formula & case & theory & Hirshfeld charge on the Co atom [e] & Hirshfeld charge on the ethylcyclopentadienyl ligand [e] & Hirshfeld charge on the F atom [e] & Hirshfeld spin population on the Co atom & Hirshfeld spin population on the ethylcyclopentadienyl ligand & Hirshfeld spin population on the F atom \\
\hline
gaseous Co(EtCp)F & name: (ethylcyclopentadienyl)fluorocobalt & ωB97X-D3(BJ) & 0.39 & -0.03 & -0.36 & 2.60 & 0.29 & 0.11 \\